| crystal | case | theory | remark | isotropic component of the ⁶⁹Ga hyperfine coupling tensor [MHz] | gallium-69 principal hyperfine value of least magnitude [MHz] | principal ⁶⁹Ga hyperfine coupling constant of intermediate magnitude [MHz] | ⁶⁹Ga hyperfine tensor eigenvalue of greatest magnitude [MHz] |
|---|---|---|---|---|---|---|---|
| a-InGaZnO4 (cooling rate 270 K/ps) | Ga atom (neighbours O at 1.84, 1.85, 1.87 and 1.88 Å; nearest metal Ga at 3.07 Å; 3.31 Å from the defect) at an O vacancy (charge +1; the missing O was bonded to 2 In and 1 Ga; nearest metals In at 1.1 Å, In at 2.4 Å, Ga at 2.9 Å, Ga at 3.3 Å and Zn at 3.7 Å) | HSE06 on r2SCAN geometries | not checked against measurements; a learned potential made the glass; the structure isn't a minimum in HSE06; this method's Ga and In couplings were 30 to 70% too small in two measured radicals; the isotropic part lacks core polarization; this form is never the stable one in HSE06 | 42.6 | 41.4 | 42.4 | 44.2 |